Computed values

Formula & Symmetry & Functional & Remark & Mixing enthalpy with respect to Pnma BiSeI and Pnma BiSeBr [meV/atom] \\
\hline
Bi$_{2}$Se$_{2}$IBr & Pmn2$_{1}$, #31 & rev-vdW-DF2 & doubtful: the cell and its end members may not have kept one structure & 3.180 \\
Bi$_{4}$Se$_{4}$IBr$_{3}$ & Pm, #6 & hybrid DFT (HSE06) & doubtful: it includes the strain energy of another functional's geometry & 2.102 \\